Computed values

With r2SCAN, we obtain for LaGa2Al2 in I4/mmm, No. 139 a highest phonon frequency ω_max of 284 cm⁻¹, a phonon band centre of 169 cm⁻¹, a θD (from mean phonon frequency) of 325 K, a width of the largest phonon bandgap of 0 cm⁻¹, an E_ZPE of 31.5 meV atom⁻¹ and a mass-specific isochoric heat capacity at 298 K of 0.352 J/(g K).
With r²SCAN and r²SCAN+rVV10, we obtain for BaAg2Te2 in Pnma, No. 62 a maximum polar-mode LO frequency ωLO of 143 cm⁻¹.
Calculations on Sr2LuRuO6 in P21/c with r2SCAN yield a root-mean-square displacement of Sr along one axis at 0 K of 0.042 Å, a root-mean-square displacement of Lu along one axis at 0 K of 0.028 Å, a root-mean-square displacement of Ru along one axis at 0 K of 0.029 Å and a root-mean-square displacement of O along one axis at 0 K of 0.059 Å.
Calculations on holes in Sr8P5F in I-4 with r²SCAN + spin-orbit coupling yield a thermopower at 900 K for a doping level of 1e+18 cm⁻³ of 692 μV K⁻¹, a thermopower at 900 K for a doping level of 1e+19 cm⁻³ of 496 μV K⁻¹, a thermopower at 900 K for a doping level of 1e+20 cm⁻³ of 300 μV K⁻¹ and a thermopower at 900 K for a doping level of 1e+21 cm⁻³ of 116 μV K⁻¹.